First-principles data

We ran DFT (r2SCAN) on Sm(OH)2Cl (space group Pnma) (at 300 K) and found that its median phonon group velocity (heat-carrying modes, κ_max direction) is 2.3 km s⁻¹ and its median heat-carrier lifetime in the most thermally conductive direction is 6.6 ps.